Computed values

Calculations on the aqueous cleavage of the Si-N bond of Si(OSi(OH)3)(OH)2-NHSiH3 (a cluster model of nitride with silica on it) by H2PO4⁻ (microsolvated by 3 extra waters, 1 mol/L etchant, associative route) with ωB97M-V/SMD//B3LYP-D4 (remark: this method missed its lab check) yield a Gibbs free energy of the reactant complex relative to the separated reactants at 25 °C of -8.7 kJ mol⁻¹, an activation free energy from the separated reactants to the first transition state (Si–O bond formation) at 25 °C of 38.0 kJ mol⁻¹, a ΔG of the adduct intermediate with respect to the separate reactants at 25 °C of -13.1 kJ mol⁻¹, a free energy of the second transition state (Si–N bond breaking) relative to the isolated reactants at 25 °C of -2.2 kJ mol⁻¹ and a product-complex free energy at 25 °C, referenced to the free reactants of -42.6 kJ mol⁻¹.

With ωB97M-V/C-PCM//B3LYP-D4, we obtain for the aqueous cleavage of the Si-N bond of SiF3-NHSi(NH2)3 (a cluster model of silicon nitride) by HF with H3O⁺ (3 further explicit waters, etchant at 1 mol/L, its parts already together, associative path) (remark: this method missed its lab check) a Gibbs free energy of the reactant complex relative to the separated reactants at 25 °C of -37.9 kJ mol⁻¹, a Gibbs free energy of the first transition state (Si-F bond formation and 2 H transfers) relative to the separated reactants at 25 °C of -12.9 kJ mol⁻¹, a free energy of intermediate 1 (adduct) at 25 °C with respect to the separated reactants of -85.4 kJ mol⁻¹, a Gibbs free energy of the second transition state (H transfer) relative to the separated reactants at 25 °C of -40.2 kJ mol⁻¹, a Gibbs free energy of the second intermediate (adduct) relative to the separated reactants at 25 °C of -65.5 kJ mol⁻¹ and a G(TS3, Si-O forming) − G(separated reactants) at 25 °C of -56.8 kJ mol⁻¹.

Calculations on aqueous Zn-S scission with HCl as the etching species (Zn(OH)(H2O)2-SH cluster for ZnS) (pathway with the new ligand coordinating to the metal first, 3 additional explicit waters, preformed etchant complex at 1 mol/L) with PBE0-D3(BJ)/SMD//B3LYP-D4 (remark: this method missed its lab check; includes the metal's uptake of water; the metal may hold too few waters) yield a Gibbs free energy of the reactant complex relative to the separated reactants at 25 °C of -67.2 kJ mol⁻¹, an activation free energy from the separated reactants to the first transition state (Zn–Cl bond formation) at 25 °C of -44.3 kJ mol⁻¹, a G_rel of the intermediate after coordination of a new non-water ligand to the metal and before bond cleavage (25 °C, reference: separated reactants) of -82.0 kJ mol⁻¹, a free energy of the second transition state (Zn–S bond breaking) relative to the isolated reactants at 25 °C of -17.2 kJ mol⁻¹ and a product-complex free energy at 25 °C, referenced to the free reactants of -38.0 kJ mol⁻¹.

With ωB97M-V/C-PCM//B3LYP-D4, we obtain for hydrolysis of Si(OH)3–GeH3 (a cluster mimicking SiGe) at the Si–Ge bond promoted by H3PO4(aq) (microsolvated by 3 extra waters, 1 mol/L etchant, associative route) (remark: this method missed its lab check) a Gibbs free energy of the reactant complex relative to the separated reactants at 25 °C of 11.4 kJ mol⁻¹, an activation free energy from the separated reactants to the first transition state (Si–O bond formation) at 25 °C of 70.6 kJ mol⁻¹, a free energy of intermediate 1 (adduct) at 25 °C with respect to the separated reactants of 70.2 kJ mol⁻¹, a ΔG(TS2, Si–Ge cleavage + H transfer) vs. separated reactants at 25 °C of 86.7 kJ mol⁻¹, a relative free energy of the bond-cleaved second intermediate bearing a new group on its center (25 °C, sum of isolated reactants set to zero) of 70.0 kJ mol⁻¹ and a Gibbs free energy of TS3 (2 H transfers) relative to the separated reactants at 25 °C of 72.0 kJ mol⁻¹.

With PBE0-D3(BJ)/SMD//B3LYP-D4, we obtain for aqueous-phase Hf–O bond scission in the cluster model Hf(OH)3–OZr(OH)3 of doped or mixed HfO2, etchant OH⁻ (3 additional explicit water molecules, 1 M etchant, hydrolysis) (remark: this method missed its lab check; includes the metal's uptake of water; the metal may hold too few waters; forms with a further bridge, which can be much lower, were left out) a Gibbs free energy of the reactant complex relative to the separated reactants at 25 °C of -101.3 kJ mol⁻¹ and a ΔG(separated reactants → TS) at 25 °C for Hf–O rupture of -47.4 kJ mol⁻¹.

With r²SCAN-D4/SMD//B3LYP-D4, we obtain for the splitting of SiH2(OH)-H at the Si-H bond by F⁻ under aqueous conditions (microsolvated by 3 extra waters, 1 mol/L etchant, associative route) (remark: this method missed its lab check) a Gibbs free energy of the reactant complex relative to the separated reactants at 25 °C of 12.5 kJ mol⁻¹, an activation free energy from the separated reactants to the first transition state (Si–F bond formation) at 25 °C of 36.1 kJ mol⁻¹, a free energy of intermediate 1 (adduct) at 25 °C with respect to the separated reactants of 29.4 kJ mol⁻¹, a relative free energy of the bond-cleaved second intermediate bearing a new group on its center (25 °C, sum of isolated reactants set to zero) of 65.4 kJ mol⁻¹, a Gibbs free energy of TS3 (H transfer) relative to the separated reactants at 25 °C of 75.5 kJ mol⁻¹ and a product-complex free energy at 25 °C, referenced to the free reactants of -56.3 kJ mol⁻¹.

Calculations on Si-Si scission by OH⁻(aq) (Si model cluster: SiF3-SiH2OH) (microsolvated by 3 extra waters, 1 mol/L etchant, associative route) with ωB97M-V/C-PCM//B3LYP-D4 (remark: this method missed its lab check) yield a Gibbs free energy of the reactant complex relative to the separated reactants at 25 °C of -27.4 kJ mol⁻¹, a ΔG at 25 °C from the separated reactants to the first transition state (Si–O bond formation with hydrogen transfer) of -11.8 kJ mol⁻¹, a free energy of intermediate 1 (adduct) at 25 °C with respect to the separated reactants of -85.4 kJ mol⁻¹, a Gibbs energy of the second transition state relative to the separated reactants (Si-O forms, Si-Si breaks and H transfer, 25 °C) of 5.4 kJ/mol, a relative free energy of the bond-cleaved second intermediate bearing a new group on its center (25 °C, sum of isolated reactants set to zero) of -32.6 kJ mol⁻¹ and a Gibbs free energy of TS3 (3 H transfers) relative to the separated reactants at 25 °C of -11.8 kJ mol⁻¹.

Calculations on the cleavage of the Si–O bond by aqueous HF2⁻ in the Si(OSiH3)F2-OSiH3 cluster model of SiO2 (without additional explicit water molecules, etchant 1 mol L⁻¹, associative route) with DLPNO-CCSD(T)/CBS//B3LYP-D4 plus ωB97M-V/SMD solvation (remark: this method missed its lab check; with so few waters the separated reactants lie too high, so the etchant seems too reactive) yield a Gibbs free energy of the reactant complex relative to the separated reactants at 25 °C of 12.9 kJ mol⁻¹, an activation free energy from the separated reactants to the first transition state (Si–F bond formation) at 25 °C of 14.0 kJ mol⁻¹, a free energy of intermediate 1 (adduct) at 25 °C with respect to the separated reactants of -12.0 kJ mol⁻¹, a ΔG‡ of TS2 (Si–F bond making with H transfer, 25 °C) measured from the separated reactants of 65.3 kJ mol⁻¹, a Gibbs free energy of the second intermediate (adduct) relative to the separated reactants at 25 °C of -3.0 kJ mol⁻¹ and a relative Gibbs energy of intermediate 3 (adduct, 25 °C, separated reactants = 0) of -8.0 kJ mol⁻¹.

Calculations on H2O2-mediated Sn–O bond scission in the SnO model cluster Sn(OH)-OSnOH in water without cleavage of the etchant's O–O bond (3 extra explicit H2O, [etchant] = 1 M, incoming ligand coordinates to the metal first) with LC-ωPBE-D3(BJ)/SMD//B3LYP-D4 (remark: this method missed its lab check; includes the metal's uptake of water; the metal may hold too few waters; forms with a further bridge, which can be much lower, were left out) yield a Gibbs free energy of the reactant complex relative to the separated reactants at 25 °C of -80.5 kJ mol⁻¹, a Gibbs energy of the first transition state relative to the separated reactants (Sn-O forms, Sn-O breaks and H transfer, 25 °C) of -61.3 kJ/mol, a G_rel of the 1st intermediate (intact bond, new metal-bound group other than H2O, T = 25 °C, referenced to separated reactants) of -79.4 kJ mol⁻¹, a G(INT2) − G(separated reactants) at 25 °C (bond intact, new non-aqua ligand on the metal) of -69.8 kJ mol⁻¹, a Gibbs energy ΔG at 25 °C of transition state 3 (tin–oxygen bond cleavage accompanied by hydrogen transfer) referenced to infinitely separated reactants of -42.1 kJ mol⁻¹ and a product-complex free energy at 25 °C, referenced to the free reactants of -72.9 kJ mol⁻¹.

With DLPNO-CCSD(T)/CBS//B3LYP-D4 plus ωB97M-V/SMD solvation, we obtain for the aqueous cleavage of the Si-O bond of Si(CH3)(OH)2-OSiH3 (a cluster model of a low-k organosilicate) by water (1 further explicit water, in pure water, direct path with no adduct) (remark: this method missed its lab check) a Gibbs free energy of the reactant complex relative to the separated reactants at 25 °C of 15.3 kJ mol⁻¹, a Gibbs energy of activation Δ‡G at 25 °C referenced to the separated reactants (Si–O bond making and breaking, 2 hydrogen transfers) of 137.3 kJ mol⁻¹ and a product-complex free energy at 25 °C, referenced to the free reactants of 33.8 kJ mol⁻¹.

With r²SCAN-D4/SMD//B3LYP-D4, we obtain for the oxidative attack of aqueous HO2⁻ on the Si–Ge bond of the Si(OH)F2–GeH3 cluster model of SiGe (explicit solvation by 3 extra waters, 1 molar etchant, oxidation in more than one elementary step) (remark: this method missed its lab check) a Gibbs free energy of the reactant complex relative to the separated reactants at 25 °C of -36.0 kJ mol⁻¹, a ΔG of the adduct intermediate with respect to the separate reactants at 25 °C of -45.7 kJ mol⁻¹, a free energy of the second transition state (formation of the Ge-O bond, cleavage of the Si-Ge and O-O bonds and hydrogen transfer) with respect to the isolated reactants at 25 °C of -52.8 kJ mol⁻¹ and a product-complex free energy at 25 °C, referenced to the free reactants of -500.9 kJ mol⁻¹.

With PBE0-D3(BJ)/SMD//B3LYP-D4, we obtain for the cleavage of the In–N bond by aqueous HF2⁻ in the InF2(H2O)-NHIn(OH)2(H2O) cluster model of InN (3 extra explicit H2O, [etchant] = 1 M, incoming ligand coordinates to the metal first) (remark: this method missed its lab check; includes the metal's uptake of water; the metal may hold too few waters; forms with a further bridge, which can be much lower, were left out) a Gibbs free energy of the reactant complex relative to the separated reactants at 25 °C of -48.1 kJ mol⁻¹, a Gibbs free energy of the first transition state (In-F bond formation and In-O bond cleavage) relative to the separated reactants at 25 °C of -14.7 kJ mol⁻¹, a G_rel of the intermediate after coordination of a new non-water ligand to the metal and before bond cleavage (25 °C, reference: separated reactants) of -59.9 kJ mol⁻¹, a ΔG(TS2, In–N cleavage + H transfer) vs. separated reactants at 25 °C of 5.9 kJ mol⁻¹ and a product-complex free energy at 25 °C, referenced to the free reactants of -64.3 kJ mol⁻¹.

Calculations on the aqueous cleavage of the Si-Ge bond of Si(GeH3)3-GeH3 (a cluster model of SiGe) by HF with H3O⁺ (3 further explicit waters, etchant at 1 mol/L, its parts already together, direct path with no adduct) with PBE0-D3(BJ)/SMD//B3LYP-D4 (remark: this method missed its lab check) yield a Gibbs free energy of the reactant complex relative to the separated reactants at 25 °C of 27.2 kJ mol⁻¹, a Gibbs energy at 25 °C of the activated complex (formation of Si–F, rupture of Si–Ge, 3 hydrogen transfers) taking the separated reactants as zero of 155.1 kJ mol⁻¹ and a product-complex free energy at 25 °C, referenced to the free reactants of -0.9 kJ mol⁻¹.

With PBE0-D3(BJ)/SMD//B3LYP-D4, we obtain for Hf–O bond cleavage by H3PO4 in the hafnium silicate cluster model Hf(OSiH3)2(OH)-OSiH3 in aqueous solution (3 extra explicit H2O, [etchant] = 1 M, incoming ligand coordinates to the metal first) (remark: this method missed its lab check; includes the metal's uptake of water; the metal may hold too few waters; forms with a further bridge, which can be much lower, were left out) a Gibbs free energy of the reactant complex relative to the separated reactants at 25 °C of -52.9 kJ mol⁻¹, an activation free energy from the separated reactants to the first transition state (Hf–O bond formation) at 25 °C of -7.6 kJ mol⁻¹, a G_rel of the 1st intermediate (intact bond, new metal-bound group other than H2O, T = 25 °C, referenced to separated reactants) of -77.8 kJ mol⁻¹, a ΔG(TS2, 2 H transfers) vs. separated reactants at 25 °C of -56.0 kJ mol⁻¹, a G(INT2) − G(separated reactants) at 25 °C (bond intact, new non-aqua ligand on the metal) of -60.0 kJ mol⁻¹ and a Gibbs free energy of TS3 (Hf-O bond cleavage) relative to the separated reactants at 25 °C of -16.4 kJ mol⁻¹.

With ωB97M-V/C-PCM//B3LYP-D4, we obtain for Ge-H bond cleavage in Ge(GeH3)(SiH3)2-H (SiGe cluster model) by aqueous HF2⁻ (explicit solvation by 3 extra waters, 1 molar etchant, direct channel, not via an adduct) (remark: this method missed its lab check) a Gibbs free energy of the reactant complex relative to the separated reactants at 25 °C of 41.8 kJ mol⁻¹, a ΔG(separated reactants → TS) at 25 °C for Ge–H rupture accompanied by Ge–F formation and H transfer of 142.3 kJ mol⁻¹ and a product-complex free energy at 25 °C, referenced to the free reactants of 31.1 kJ mol⁻¹.

With LC-ωPBE-D3(BJ)/SMD//B3LYP-D4, we obtain for the aqueous oxidation of the Si-H bond of Si(OSiH3)2(SiH3)-H (a cluster model of silicon's native oxide) by H2O2 with F⁻ (stepwise oxidation by 1 molar preassociated etchant with 3 added explicit waters) (remark: this method missed its lab check) a Gibbs free energy of the reactant complex relative to the separated reactants at 25 °C of 35.4 kJ mol⁻¹, a ΔG at 25 °C from the separated reactants to the first transition state (Si–O bond formation with hydrogen transfer) of 52.3 kJ mol⁻¹, a ΔG of the adduct intermediate with respect to the separate reactants at 25 °C of 47.4 kJ mol⁻¹, a TS2 free energy relative to the sum of the isolated reactants (H-O forms as Si-H and O-O break with H transfer, T = 25 °C) of 108.5 kJ mol⁻¹ and a product-complex free energy at 25 °C, referenced to the free reactants of -433.8 kJ mol⁻¹.